Within PET-OMAD-S (machine-learned potential), CdPbTe2 in Pmn21 (remark: doubtful: it relaxed to a cell whose proportions differ from the given one's by over 8%) is found to have a lowest q = 0 optical phonon frequency ν_opt (minus sign if imaginary) of 21.93 cm^-1.
Hf2ZrS6 in C2/m was studied in MACE-MPA-0+D3(BJ) (machine-learned potential), where its lowest q = 0 optical phonon frequency ν_opt (minus sign if imaginary) equals 49.12 cm^-1.
CoRuGeSi in P21 was studied in MACE-MPA-0 (machine-learned potential), where its lowest q = 0 optical phonon frequency ν_opt (minus sign if imaginary) equals 129.2 cm^-1.
Within MACE-MPA-0+D3(BJ) (machine-learned potential), ZrHf4S10 in C2/m is found to have a lowest q = 0 optical phonon frequency ν_opt (minus sign if imaginary) of 40.09 cm^-1.
NiCo2Fe3 in P4/mmm was studied in MACE-MPA-0 (machine-learned potential), where its lowest q = 0 optical phonon frequency ν_opt (minus sign if imaginary) equals 134.5 cm^-1.
Mg2AsI in R3m was studied in PET-OMAD-S (machine-learned potential), where its lowest q = 0 optical phonon frequency ν_opt (minus sign if imaginary) equals 38.99 cm^-1.
InGa2Se2S in Cm was studied in PET-OMAD-S+D3(BJ) (machine-learned potential), where its lowest q = 0 optical phonon frequency ν_opt (minus sign if imaginary) equals 44.02 cm^-1.
KO4Br in I41/a was studied in PBEsol, where its lowest q = 0 optical phonon frequency ν_opt (minus sign if imaginary) equals 69.16 cm^-1.
PdPtSi2 in Pmn21 was studied in PBEsol, where its lowest q = 0 optical phonon frequency ν_opt (minus sign if imaginary) equals 62.61 cm^-1.
W4S7Te in Cm was studied in PET-MAD-S 1.6+D3(BJ) (machine-learned potential), where its lowest q = 0 optical phonon frequency ν_opt (minus sign if imaginary) equals 118.3 cm^-1.
Within PBEsol, Zn4HgS5 in R3m is found to have a lowest q = 0 optical phonon frequency ν_opt (minus sign if imaginary) of 26.31 cm^-1.
Within PET-OMAD-S (machine-learned potential), Mo2TaSbN2 in P4mm is found to have a lowest q = 0 optical phonon frequency ν_opt (minus sign if imaginary) of 83.07 cm^-1.